DFT results

Calculations on AlB4Ti (P6/mmm) (-3% (11-20) biaxial strain) with CHGNet 0.3.0 (machine-learned potential) yield a volume of 8 A^3/atom.
With GGA-PBEsol, we obtain for HgIn2O4 (Fd-3m) a B_0 of 137 GPa.
Calculations on Ir2Co3PtAl2 (Pmmm) (+0.5% biaxial strain in the (001) plane) with PBEsol+DMFT yield a theoretical energy gap of 0.0 eV.
With TM, we obtain for Cu8Sn (I4/mmm) a volume of 12 A^3/atom.
Calculations on CGe6PbSi6 (Cm) (-1% (001) biaxial strain) with r²SCAN yield a strain energy E_s of 2.505 meV per atom and a mean biaxial stress (tension positive) of -1.927 GPa.
Calculations on C8Nb3Si5 (P3m1) with optPBE-vdW yield a volume of 12 A^3/atom.
With EAM (force field), we obtain for AlCu (Pm-3m) a ΔE (vs. Cmcm phase) of -10.66 meV per atom.
With LDA, we obtain for Ba2Cu2BiSb (P-4m2) an E_form of -0.4 eV atom⁻¹.
With PBE0, we obtain for S3Y2 (Fddd) a theoretical direct band gap of 3.508 eV and a median energy of optical transitions of 7.631 eV. Experimentally, S3Y2 (monoclinic, P21/m) has a band gap of 2.58 eV.
With AM05, we obtain for BrHSeSr (P63mc) a m_h* (harmonic average over directions) of 1.334 m0, a shear modulus (VRH average) of 4.22 GPa, a VRH Young's modulus of 11.79 GPa, a C11 of 25.87 GPa and a C12 of 23.02 GPa.
Calculations on CdSb2 (P-3m1) with HSE06 yield a theoretical energy gap of 0.0 eV.
With GGA-PBEsol, we obtain for AlCaGePd (R3m) a theoretical energy gap of 0.0 eV.
With PET-OMat-S (machine-learned potential), we obtain for Ge4Ni6Pt (P3m1) (+1.5% [11-20]/[0001] shear strain) a strain energy E_s of 0.222 meV per atom and a shear component of the stress tensor of 0.374 GPa.
With PET-OMat-S (machine-learned potential), we obtain for CdCoMnSi (P4mm) (+1.2% (100) biaxial strain) a volume of 14 A^3/atom.
With HSE06, we obtain for NiHf (P31m) a density of electronic states g(E) within roughly 0.4 eV on either side of the Fermi level of 0.595 states/eV per atom.
With r²SCAN, we obtain for Ni2PbY (P63/mmc) (with the lattice vectors of YNi2Ga) a density of electronic states g(E) within roughly 0.2 eV on either side of the Fermi level of 0.525 states/eV per atom.
With LDA, we obtain for Ti2SiPTe2 (P-4m2) a minimum optical phonon frequency ω_min at the Γ point (imaginary modes negative) of 74.03 cm-1.
Calculations on L12 MnPt3 (Pm-3m) with BLYP yield a B_0 of 168 GPa.
With GGA-PBEsol, we obtain for FePd8Pt3 (P2/m) a volume of 14 A^3/atom.
Calculations on AgAsCu2Se4 (I-42m) (with the lattice vectors of AgCu2SbSe4) with PBEsol+D3(BJ) yield a density of electronic states g(E) within roughly 0.2 eV on either side of the Fermi level of 0.233 states/eV per atom.
Calculations on CuFeTa2 (P4/mmm) with r2SCAN-L yield a total magnetic moment per atom of 0.3 Bohr magnetons per atom.
Calculations on PbS2Sn (Amm2) (+2% biaxial strain parallel to (001), zero out-of-plane strain) with r²SCAN yield a m_h* (harmonic average over directions) of 0.241 m0.
With GGA-PBEsol, we obtain for Cl6InMgMn (P312) a total magnetic moment per atom of 0.5 Bohr magnetons per atom.
With LDA, we obtain for LiIn2BiSe2 (I-4m2) (remark: doubtful: it includes the strain energy of another functional's geometry) an E_form of -0.5 eV atom⁻¹.